When Zn4Te3S [Cm, no. 8] is calculated with DFT-r2SCAN, the me* is 0.17 mₑ.
When Cd2SSe [P-4m2] is calculated with revPBE, the me* is 0.09 mₑ.
We ran GLLB-SC on rocksalt LiCl [Fm-3m, no. 225] and found that its me* is 0.49 mₑ.
When NaAsF4 [Cmmm, no. 65] is calculated with DFT-PBE, the me* is 1.11 mₑ.
We ran DFT-r2SCAN on RuIn3 [P42/mnm, no. 136] (ε_[001] = -3%, uniaxial) (remark: doubtful) and found that its me* is 0.72 mₑ.
We ran PBE+D4 on α-NaS [P-62m, no. 189] (ε_[1-100] = -3%, uniaxial) and found that its me* is 0.38 mₑ.
We ran DFT-PBEsol on Be2ZnH6 [C222, no. 21] and found that its me* is 0.54 mₑ.
When a nanosheet of Bi2S3 (in-plane strain: +2%, biaxial) is calculated with LDA (VWN), the me* is 0.19 mₑ.
When CaBrCl [P2/m] (+2.4% biaxial strain in the (001) plane, other dimensions held) is calculated with PBE+D3(BJ), the me* is 0.77 mₑ.
We ran SCAN on Al3AsSb2 [I-4m2, no. 119] and found that its me* is 0.17 mₑ.
We ran GLLB-SC on cubic PbTiO3 [Pm-3m, no. 221] (pressure: 8 GPa) and found that its me* is 0.83 mₑ.
When Na2ZrMoO6 [R3] is calculated with SCAN (remark: doubtful), the me* is 0.86 mₑ.
We ran DFT-PBEsol on YTaO4 [P-4m2, no. 115] (remark: doubtful) and found that its me* is 0.66 mₑ.
We ran DFT-PBEsol on a nanosheet of SnBiSbTe4 (uniaxially strained in-plane by +1%, normal to a shortest lattice vector) and found that its me* is 0.10 mₑ.
When SrZrO3 [P4mm, no. 99] is calculated with DFT-PBEsol, the me* is 0.58 mₑ.
We ran DFT-PBEsol on LiCaP [P-62m, no. 189] ((0001) plane strained biaxially by +2%, remaining dimensions unchanged) and found that its me* is 0.36 mₑ.
Experimentally, unstrained CdS (P63mc) has an electron mass of 0.2 m_e (300 K). When wurtzite CdS [P63mc, no. 186] (-1.2% (11-20) biaxial strain) is calculated with DFT (LDA), the me* is 0.11 mₑ.
We ran r²SCAN+D3(BJ) on ZnCdGaAl3O8 [R3m, no. 160] and found that its me* is 0.33 mₑ.
We ran DFT-PBEsol on In3GaO6 [R3, no. 146] (-0.8% (10-10) biaxial strain) and found that its me* is 0.17 mₑ.
When WMo3S8 [Pmm2, no. 25] is calculated with DFT-PBE (remark: doubtful), the me* is 0.73 mₑ.
We ran rev-vdW-DF2 on InGaS2 [P3m1] and found that its me* is 0.15 mₑ.
We ran DFT-PBE on La3YO6 [R-3, no. 148] ((0001) plane strained biaxially by -3%, remaining dimensions unchanged) and found that its me* is 0.62 mₑ.
When B3Al2Sb5 [C2, no. 5] is calculated with DFT-PBEsol, the me* is 0.30 mₑ.
When Sc3BN4 [Pm, no. 6] (pressure: 6 GPa) is calculated with RPBE, the me* is 0.87 mₑ.
When Na2AlInSi4O12 [C2, no. 5] (+2.4% (001) biaxial strain) is calculated with mBJ, the me* is 0.55 mₑ.
We ran DFT (LDA) on spinel CdCr2Se4 (remark: doubtful: the gap is so narrow that the bands may be inverted) and found that its me* is 0.12 mₑ.
We ran revPBE on La2YLuO6 [Pm] and found that its me* is 0.65 mₑ.
When Ga7AlAs8 [Cm, no. 8] (+2% (100) biaxial strain) is calculated with DFT-r2SCAN, the me* is 0.03 mₑ.
We ran WC on LuAl3O6 [R3, no. 146] and found that its me* is 0.39 mₑ.
When perovskite SrBiO3 is calculated with DFT-PBEsol, the me* is 0.38 mₑ.
We ran DFT-r2SCAN on InLuO3 [R32, no. 155] and found that its me* is 0.30 mₑ.
We ran DFT-PBE on RbK2Mn2F7 [I4/mmm, no. 139] (+1% (001) biaxial strain) (remark: not the ground state) and found that its me* is 0.52 mₑ.